[r2SCAN] initially bare W(110), then modified (added O: 3.5 per nm²), recoil ejection of WO from the surface, kick along the outward normal to the group WO as a whole with ligands that it shared with its neighbours, which has 10 W-W and 2 O-W bonds to the surface and whose W lies 1.15 Å below the highest atom, 0.85 nm² cell at 0 K: mean tungsten-tungsten bond length to the surface before the kick = 2.91 angstrom, mean O–W anchoring bond length, pre-kick = 2.07 angstrom, d_W–O (intragroup, before kick) = 2.06 angstrom, sum of Bader charges over the group's atoms prior to recoil = -0.79 e, QTAIM charge of the kicked W atom prior to the kick = 0.29 e, mean partial charge from Bader analysis on the tungsten attached to it before momentum transfer = 0.13 e